- RbGe3As3 (Pnma), (001) surface: r2SCAN r²SCAN adsorption energy E_ads of molecularly adsorbed H2 -0.07 eV